Bi1 Mg5 (R32)
functional: r²SCAN
ε1 at 633 nm: -32
imaginary relative permittivity (2nk) at 633 nm: 21

V4Cr3Ir (P4/mmm)
functional: r²SCAN
ε1 at 633 nm: 16
imaginary relative permittivity (2nk) at 633 nm: 31

BaZn2In2 (P4/nmm)
functional: r²SCAN
ε1 at 633 nm: -4.1
imaginary relative permittivity (2nk) at 633 nm: 18

NbFe2Ir (P4/mmm)
functional: r²SCAN
ε1 at 633 nm: 0.34
imaginary relative permittivity (2nk) at 633 nm: 33

Ca3Ga2Al3 (P63/mmc)
functional: r²SCAN
ε1 at 633 nm: 0.51
imaginary relative permittivity (2nk) at 633 nm: 20

La1 P1 S1 Y1 (R3m)
functional: r²SCAN
ε1 at 633 nm: 3.1
imaginary relative permittivity (2nk) at 633 nm: 0.81

B1 N1 Rh1 Y1 (P4/nmm)
functional: r²SCAN
ε1 at 633 nm: 4.9
imaginary relative permittivity (2nk) at 633 nm: 11

Au1 Ni1 Pt1 (I4mm)
functional: r²SCAN
ε1 at 633 nm: -13
imaginary relative permittivity (2nk) at 633 nm: 22

N4 Nb1 Y2 Zr1 (P2/m)
functional: r²SCAN
ε1 at 633 nm: -7.2
imaginary relative permittivity (2nk) at 633 nm: 5.4

Ir1 Ru1 Si2 Sr2 (P-4m2)
functional: r²SCAN
ε1 at 633 nm: 0.50
imaginary relative permittivity (2nk) at 633 nm: 9.2

N1 Nb6 Zn6 (Fd-3m)
functional: r²SCAN
ε1 at 633 nm: 1.6
imaginary relative permittivity (2nk) at 633 nm: 26

Lu3 Tl5 (Cmcm)
functional: r²SCAN
ε1 at 633 nm: -10
imaginary relative permittivity (2nk) at 633 nm: 22

Hf2 Mg2 Sc3 (Cmmm)
functional: r²SCAN
ε1 at 633 nm: -2.5
imaginary relative permittivity (2nk) at 633 nm: 22

Ta5Nb (Cmmm)
functional: r²SCAN
ε1 at 633 nm: -4.0
imaginary relative permittivity (2nk) at 633 nm: 7.2

Ca1 Ge1 Ir1 (P4/nmm)
functional: r²SCAN
ε1 at 633 nm: 3.5
imaginary relative permittivity (2nk) at 633 nm: 16

LaZn5Ga7 (Imm2)
functional: r²SCAN
ε1 at 633 nm: -30
imaginary relative permittivity (2nk) at 633 nm: 30